First-principles data

With LDA against the same structure, we obtain for Ba(OH)2 (space group C2) (compare: structure) an energy in LDA above the lower structure in its try's report of 31 meV per atom.
Calculations on NaMoO₆P (space group Fddd) (compare: structure) with LDA against the same structure yield an energy in LDA above the lower structure in its try's report of 36 meV per atom.